{"formula": "YRu₂Ga₂B", "sg": "P4/mmm", "case": "Au_{Ru} center, 1 out of 8", "xc": "r²SCAN", "unit-cell edge length a [angstrom]": 4.152, "lattice parameter c [angstrom]": 5.502, "avg. dopant–NN distance (2 neighbors) [angstrom]": 2.147, "per-atom volume change ΔV/V0 [%]": 1.395}
{"formula": "Nb3Rh7", "sg": "C2/m", "xc": "r²SCAN", "unit-cell edge length a [angstrom]": 14.19, "b lattice parameter [angstrom]": 3.894, "lattice parameter c [angstrom]": 5.491, "ρ_calc [g/cm^3]": 11.22, "average distance from each atom to its closest neighbor [angstrom]": 2.677, "conventional-cell β [degrees]": 103.1}
{"formula": "Zr₅GaSn₃", "sg": "P6₃/mcm", "case": "Al_{Sn} center, 1 out of 12", "xc": "r²SCAN", "unit-cell edge length a [angstrom]": 8.679, "lattice parameter c [angstrom]": 5.884, "avg. dopant–NN distance (9 neighbors) [angstrom]": 3.012, "per-atom volume change ΔV/V0 [%]": -0.491}
{"formula": "lutetium monosilicate", "sg": "P2₁/c", "case": "Ni_{Si} center, 1 out of 4", "xc": "HSE", "unit-cell edge length a [angstrom]": 9.115, "b lattice parameter [angstrom]": 6.680, "lattice parameter c [angstrom]": 6.626, "avg. dopant–NN distance (4 neighbors) [angstrom]": 1.757, "per-atom volume change ΔV/V0 [%]": 1.013}